Simulation summary

underdense amorphous InGaZnO4 of density 5.53 g/cm³, nearest metal to an H on metal at an O vacancy holding one H (charge -1; with two electrons trapped on metals) by HSE06 ΔSCF on r2SCAN geometries (remark: not checked against measurements; a learned potential made the glass; without the cell's charged background, about 0.2 eV higher per unit of positive charge; some sites may ionize in a larger cell; some sites aren't minima in HSE06; some sites include a lasting rearrangement of the glass; most sites are probably less stable than at charge +1) => Ga 2p core-level shift (CLS) averaged over 14 Ga sites and referenced to the mean Ga binding energy in the defect-free film -0.04 eV, Ga 2p BE shift vs. the defect-free film's Ga mean (lowest of 14 Ga sites) -0.47 eV, Ga 2p core-level shift (CLS) from the mean Ga 2p BE of the defect-free film, maximum across the 14 sites that are Ga 0.89 eV
In-Ga-Zn oxide (amorphous, 1:3:2 metal atomic ratio), Ga atom (neighbours O at 1.85, 1.89, 1.97 and 2.20 Å; H at 1.71 Å; nearest metal Ga at 2.82 Å; 1.71 Å from the defect) at an O vacancy holding one H (charge +1; as H on metal; the missing O was bonded to 1 In, 1 Ga and 1 Zn; nearest metals Zn at 1.7 Å, Ga at 2.0 Å, In at 2.6 Å, Ga at 3.1 Å and Ga at 3.2 Å) by HSE06 ΔSCF on r2SCAN geometries (remark: not checked against measurements; a learned potential made the glass; without the cell's charged background, about 0.2 eV higher per unit of positive charge) => ΔEB(Ga 2p) with respect to the pristine-film Ga average 0.44 eV
In-Ga-Zn oxide (amorphous, 1:2:1 metal atomic ratio), Ga atom (neighbours O at 1.83, 1.85, 1.87 and 1.87 Å; nearest metal Zn at 2.87 Å; 2.39 Å from the defect) at interstitial H (charge +1; as a hydroxyl; nearest metals Ga at 2.4 Å, Zn at 2.7 Å, In at 2.7 Å, Ga at 2.8 Å and In at 3.0 Å) by LAK ΔSCF on r2SCAN geometries (remark: not checked against measurements; a learned potential made the glass; without the cell's charged background, about 0.2 eV higher per unit of positive charge) => ΔEB(Ga 2p) with respect to the pristine-film Ga average 0.86 eV
monoclinic gallium oxide, S–Ga complex (S_O–Ga_i), charge +1, on the Ga site with 6 O at 1.94 to 2.08 Å and the O site with 3 Ga at 1.84 to 1.94 Å, atom: Ga with 3 O at 1.95 to 2.01 Å, 1 Ga at 2.23 Å and 1 S at 2.31 Å, part of the defect by HSE06 ΔSCF on r2SCAN geometries (remark: such values missed their lab check, which had only other elements) => Ga 2p core-level binding energy shift relative to the average over Ga sites in the perfect crystal -0.68 eV
amorphous In-Ga-Zn oxide (In:Ga:Zn = 2:1:1), Ga atom (neighbours O at 1.82, 1.83, 1.85 and 1.98 Å; nearest metal In at 3.09 Å; 2.33 Å from the defect) at interstitial H (charge +1; as a hydroxyl; nearest metals Ga at 2.3 Å, Zn at 2.5 Å, In at 2.7 Å, Ga at 2.7 Å and Zn at 2.8 Å) by r2SCAN ΔSCF (remark: not checked against measurements; a learned potential made the glass; without the cell's charged background, about 0.2 eV higher per unit of positive charge) => ΔEB(Ga 2p) with respect to the pristine-film Ga average 0.33 eV
amorphous In-Ga oxide (In:Ga = 1:5), Ga atom (with a share of the trapped electrons; neighbours O at 1.84, 1.87 and 1.93 Å; nearest metal Ga at 2.43 Å; 4.58 Å from the defect) at an O vacancy holding one H (charge -1; as H on metal; the missing O was bonded to 3 Ga; nearest metals Ga at 1.9 Å, Ga at 2.0 Å, Ga at 2.6 Å, Ga at 3.2 Å and Ga at 3.4 Å) by HSE06 ΔSCF on r2SCAN geometries (remark: not checked against measurements; a learned potential made the glass; metals trap two of the electrons, and in HSE06 such forms are almost never as stable as charge +1; without the cell's charged background, about 0.2 eV higher per unit of positive charge) => ΔEB(Ga 2p) with respect to the pristine-film Ga average -0.34 eV
wurtzite GaN (P63mc), O on N's site next to interstitial H, charge 0, atom: Ga with 1 O at 1.92 Å and 3 N at 1.92 to 1.94 Å, 1.9 Å from the defect by r2SCAN ΔSCF (remark: such values missed their lab check, which had only other elements) => Ga 2p core-electron binding energy shift (ΔCEBE) relative to the pristine lattice 0.32 eV, initial-state contribution to the Ga 2p core-level shift relative to the perfect crystal 0.25 eV, final-state relaxation contribution to the Ga 2p BE shift from the perfect-lattice value 0.07 eV
indium gallium oxide (amorphous, 1 In per 1 Ga), Ga atom (neighbours O at 1.81, 1.85 and 1.91 Å; H at 1.60 Å; nearest metal Ga at 2.89 Å; 1.6 Å from the defect) at an O vacancy holding one H (charge +1; as H on metal; the missing O was bonded to 1 In and 2 Ga; nearest metals Ga at 1.8 Å, In at 2.0 Å, Ga at 2.7 Å, Ga at 3.0 Å and In at 3.2 Å) by r2SCAN ΔSCF (remark: not checked against measurements; a learned potential made the glass; without the cell's charged background, about 0.2 eV higher per unit of positive charge) => ΔEB(Ga 2p) with respect to the pristine-film Ga average -0.26 eV
cubic gallium arsenide, vacancy–vacancy complex (VAs–VGa), charge -2, atom: Ga with 4 As at 2.41 to 2.48 Å, 3.9 Å from the defect by HSE06 ΔSCF on r2SCAN geometries (remark: such values missed their lab check, which had only other elements; one k-point can split like atoms by about 0.3 eV) => Ga 2p core-electron binding energy shift (ΔCEBE) relative to the pristine lattice -0.72 eV
indium gallium oxide (amorphous, 2 In per 1 Ga), random atom, defect-free by r2SCAN ΔSCF (remark: not checked against measurements; a learned potential made the glass) => Ga 2p BE shift vs. the defect-free film's Ga mean (average of 4 sites) 0.03 eV, lowest of 4 site-resolved gallium 2p binding-energy shifts, with the gallium mean in the defect-free film taken as zero -0.14 eV, highest of 4 site-resolved gallium 2p binding-energy shifts, with the gallium mean in the defect-free film taken as zero 0.24 eV, 1σ spread of the Ga 2p core-level binding-energy shift over 4 sites 0.16 eV, In 3d BE shift vs. the defect-free film's In mean (average of 4 sites) -0.06 eV, lowest of 4 site-resolved indium 3d binding-energy shifts, with the indium mean in the defect-free film taken as zero -0.10 eV